Calculated properties

- CoNi₃Pd₄ (C2/m): r2SCAN meta-GGA ρλ along the worst axis 9.22 ×10⁻¹⁶ Ω m², degree of spin polarization of the current 59 %
- NdCuIn (P6̄2m): r2SCAN meta-GGA ρλ along the worst axis 33.3 ×10⁻¹⁶ Ω m²
- Mg6PtAu2 (Immm): r2SCAN meta-GGA ρλ along the worst axis 12.3 ×10⁻¹⁶ Ω m²
- BaCaCuAl (R3m): r2SCAN+rVV10 ρλ along the worst axis 38.9 ×10⁻¹⁶ Ω m², degree of spin polarization of the current -7 %
- Ba₂YS₃ (C2/m): r2SCAN+rVV10 ρλ along the worst axis 30.5 ×10⁻¹⁶ Ω m²
- Ti₂Ni₃Si (P6₃/mmc): r2SCAN meta-GGA ρλ along the worst axis 15.7 ×10⁻¹⁶ Ω m², degree of spin polarization of the current -16 %
- Zr₄AgAuN₂ (Amm2): r2SCAN meta-GGA ρλ along the worst axis 40.7 ×10⁻¹⁶ Ω m²
- Sc₂CuIn (P4/mmm): r2SCAN meta-GGA ρλ along the worst axis 16.5 ×10⁻¹⁶ Ω m²
- Y₈Si₃PTe₃ (R3̄m): r2SCAN+rVV10 ρλ along the worst axis 60.8 ×10⁻¹⁶ Ω m²
- VIrAl₂ (P4/mmm): r2SCAN meta-GGA ρλ along the worst axis 46.0 ×10⁻¹⁶ Ω m²
- Cu₂RhSe₄ (P2/m): r2SCAN meta-GGA ρλ along the worst axis 30.0 ×10⁻¹⁶ Ω m²
- Sc₂Mn₃Ir (C2/m): r2SCAN meta-GGA ρλ along the worst axis 17.6 ×10⁻¹⁶ Ω m², degree of spin polarization of the current 15 %
- Mn3Ni2 (P4/mmm): r2SCAN meta-GGA ρλ along the worst axis 20.9 ×10⁻¹⁶ Ω m², degree of spin polarization of the current 68 %
- ZrNiPt₂ (I4/mmm): r2SCAN meta-GGA ρλ along the worst axis 15.6 ×10⁻¹⁶ Ω m²
- Sc₂Ru₃Ga₅ (C2/c): r2SCAN meta-GGA ρλ along the worst axis 31.8 ×10⁻¹⁶ Ω m²
- K₃Na₄Hg₄ (Immm): r2SCAN meta-GGA ρλ along the worst axis 72.8 ×10⁻¹⁶ Ω m²
- Ni₃Si₂ (Fdd2): r2SCAN meta-GGA ρλ along the worst axis 29.2 ×10⁻¹⁶ Ω m²
- Y₆Sn₂SbTe₃ (C2/m): r2SCAN+rVV10 ρλ along the worst axis 46.6 ×10⁻¹⁶ Ω m²
- PdCu14Al (Amm2): r2SCAN meta-GGA ρλ along the worst axis 13.9 ×10⁻¹⁶ Ω m²
- CaY3S4 (Pmmm): r2SCAN meta-GGA ρλ along the worst axis 34.9 ×10⁻¹⁶ Ω m²
- MnPt₃Cu (Cmcm): r2SCAN meta-GGA ρλ along the worst axis 18.9 ×10⁻¹⁶ Ω m²
- SrAuAs2 (Cmcm): r2SCAN meta-GGA ρλ along the worst axis 75.3 ×10⁻¹⁶ Ω m²
- MgTiCu₄In₂ (P4/mmm): r2SCAN meta-GGA ρλ along the worst axis 32.5 ×10⁻¹⁶ Ω m²
- Rb2NaZnBi2 (Ibam): r2SCAN+rVV10 ρλ along the worst axis 258 ×10⁻¹⁶ Ω m², degree of spin polarization of the current -20 %
- V₄NiGa (Cmmm): r2SCAN meta-GGA ρλ along the worst axis 22.9 ×10⁻¹⁶ Ω m²
- YMgPd₄Ga₂ (R3̄m): r2SCAN meta-GGA ρλ along the worst axis 14.9 ×10⁻¹⁶ Ω m²
- Sc3Fe4P4 (Immm): r2SCAN meta-GGA ρλ along the worst axis 25.3 ×10⁻¹⁶ Ω m²
- FeCuP (P4/nmm): r2SCAN meta-GGA ρλ along the worst axis 84.1 ×10⁻¹⁶ Ω m²
- La2Pt4GeP3 (P-4m2): r2SCAN meta-GGA ρλ along the worst axis 33.2 ×10⁻¹⁶ Ω m²
- V₂GaC (P6₃/mmc): r2SCAN meta-GGA ρλ along the worst axis 18.7 ×10⁻¹⁶ Ω m²
- LaAg₂Sb₂ (Cmcm): r2SCAN+rVV10 ρλ along the worst axis 58.9 ×10⁻¹⁶ Ω m²
- Ag₄Te₂S (C2/m): r2SCAN meta-GGA ρλ along the worst axis 147 ×10⁻¹⁶ Ω m²